crystal & symmetry & theory & result \\
\hline
Hf6CoZn2 & P-62m & PBEsol & ΔHf -0.21 eV/atom \\
monoclinic Ta2Mo2C3 & C2/m, no. 12 & r2SCAN & theoretical bandgap 0.00 eV \\